Computed values

compound  symmetry  theory  result  measured
filled skutterudite NaFe4Sb12  -  r2SCAN  bulk elastic modulus 71 GPa  bulk modulus 85 GPa (filled skutterudite, compression to 9.5 GPa)
Ti12Nb6Ir  R-3  r2SCAN  occupation n_3d per Ti atom 2.8; mean energy of the filled titanium 3d states measured from the Fermi level -1.23 eV; occupation n_4d per Nb atom 4.5; mean energy of the filled niobium 4d states measured from the Fermi level -1.76 eV; occupation n_5d per Ir atom 7.9; mean energy of the filled iridium 5d states measured from the Fermi level -3.58 eV  -
C13H13BrN2O3  P-1, #2  r2SCAN+rVV10  ΔE_hull 273 meV atom⁻¹; cohesive energy 4.88 eV per atom; crystal density 1.74 g cm⁻³  -
W4Ir5Ga  P4/mmm  r2SCAN  occupation n_5d per W atom 4.9; mean energy of the filled tungsten 5d states measured from the Fermi level -3.39 eV; occupation n_5d per Ir atom 7.9; mean energy of the filled iridium 5d states measured from the Fermi level -3.73 eV; occupation n_4s per Ga atom 1.0; mean energy of the filled gallium 4s states measured from the Fermi level -8.41 eV  -
Ca3YMn4O12  Pm  r2SCAN+U  avg. Bader charge (Ca) 1.60 e; avg. Bader charge (Y) 2.25 e; avg. Bader charge (Mn) 1.96 e; avg. Bader charge (O) -1.24 e  -
HgCd3Te4  P-4m2, #115  r2SCAN  r²SCAN bandgap excluding SOC 0.74 eV  Cd0.75Hg0.25Te (alloy, F-43m): optical gap 1.03 eV (film, electrodeposited, annealed at 300 C, optical absorption)
YCu4Si3  P4/mmm, #123  r2SCAN  nearest-neighbour spacing d(Si–Si) 2.32 Å; closest Cu–Si contact distance 2.37 Å; closest Y–Si contact distance 3.04 Å  -
Sc6Sn2Ge  P-62m, #189  r2SCAN  V_zz at the Sn nucleus 6.91 ×10²¹ V/m²; electric field gradient asymmetry η at the tin nucleus 0.00; V_zz at the Ge nucleus -7.34 ×10²¹ V/m²; electric field gradient asymmetry η at the germanium nucleus 0.00; unsigned quadrupole coupling constant (QCC) of Ge 34.8 MHz; highest-frequency Ge NQR line 5.80 MHz  -
Li2TaNbRu2Ge2  P-4m2, #115  r2SCAN  conduction-band density-of-states effective mass 0.39 m_e; effective density of states for electrons at T = 300 K 6.1e+18 per cm³; spacing of the two lowest CBs 0.12 eV; valence-band hole effective mass 0.64 m_e; hole DOS effective mass 1.4 m_e; VB effective density of states at 300 K 4.4e+19 per cm³  -
Pd3PtAu2  P4/mmm, #123  r2SCAN  Im ε_inter at ħω = 0.5 eV 87; Im ε_inter at ħω = 0.75 eV 65; Im ε_inter at ħω = 1 eV 41; Im ε_inter at ħω = 1.25 eV 31; Im ε_inter at ħω = 1.5 eV 25; Im ε_inter at ħω = 2 eV 17  -
FrKMnBr4  P21/m, #11  HSE06  maximum absolute local magnetic moment on Mn (atomic-sphere integration) 4.38 μB  -
Ag4Te3S8  R-3m, #166  r2SCAN  Im ε_inter at ħω = 3 eV 18; Im ε_inter at ħω = 5 eV 6.5  -